DFT results

CaTi2O4-type Fe3O4 | r²SCAN+U shifted to the HSE06 gap | long-wavelength index of refraction: 2.53 | ion-clamped dielectric constant: 6.42 | refractive index n (λ = 589 nm): 2.34 | birefringence Δn at long wavelengths: 0.247 | birefringence (λ = 589 nm): 0.752 | direct absorption edge (α = 1 μm⁻¹): 1.77 eV [observed: Fe3O4 (magnetite, Fd-3m): refractive index = 2.42 (visible)]
Ba2Bi in P4/nmm | r²SCAN+rVV10 | effective mass of electrons in the (001) plane: 0.26 m_0 | electron effective mass along [001]: 1.7 m_0
YbAuSb in P63mc | DFT (r2SCAN) (remark: metallic, and in good metals electrons carry most of the heat) | Pugh's ductility index (B/G): 2.67 | longitudinal wave speed c_L: 3.01 km s⁻¹ | S-wave velocity V_S: 1.50 km s⁻¹ | mean acoustic wave velocity: 1.69 km s⁻¹ | Debye temperature: 174 K | amorphous limit of the lattice thermal conductivity: 0.40 W/m·K
AgHf4N3 in R-3m | DFT (r2SCAN) | V_zz at the Ag nucleus: -11.5 ×10²¹ V/m² | electric field gradient asymmetry η at the silver nucleus: 0.00